DFT results

We ran DFT (r2SCAN) on Cu9GeV3Se12 [No. 35] and found that its E_f is -0.44 eV atom⁻¹.
We ran r²SCAN+U on NiTcO3 [R-3] and found that its E_f is -1.53 eV atom⁻¹.
We ran DFT (r2SCAN) on IrCu2O5 [No. 52] and found that its E_f is -0.70 eV atom⁻¹.
When Ni4ZnO8 [No. 166] is calculated with hybrid DFT (HSE06), the E_f is -0.96 eV atom⁻¹.
We ran r²SCAN+rVV10 on Ga3AgMgSb4 [No. 215] and found that its E_f is -0.07 eV atom⁻¹.
We ran r²SCAN+rVV10 on Cu3TiP2 [No. 164] and found that its E_f is -0.47 eV atom⁻¹.
When Pd2Mn2B [No. 65] is calculated with DFT (r2SCAN), the E_f is -0.16 eV atom⁻¹.
We ran DFT (PBEsol) on FeSc [No. 140] and found that its E_f is -0.03 eV atom⁻¹.
When GaCoGe2 [No. 13] is calculated with DFT (r2SCAN), the E_f is -0.06 eV atom⁻¹.
When CsCl-type RuV (non-spin-polarized) is calculated with DFT (r2SCAN), the E_f is -0.28 eV atom⁻¹.
When In2HfO5 [P-3m1] is calculated with DFT (r2SCAN), the E_f is -2.34 eV atom⁻¹.
When GeW2O7 [No. 62] is calculated with r²SCAN+U+rVV10, the E_f is -1.97 eV atom⁻¹.
We ran DFT (r2SCAN) on CdHf3B4 [No. 187] and found that its E_f is -0.80 eV atom⁻¹.
When Ti6IrCu [C2/m] is calculated with DFT (r2SCAN), the E_f is -0.31 eV atom⁻¹.
We ran r²SCAN+rVV10 on InPdMgSb3 [No. 156] and found that its E_f is -0.31 eV atom⁻¹.
When Ni2SiO5 [No. 2] is calculated with hybrid DFT (HSE06), the E_f is -1.68 eV atom⁻¹.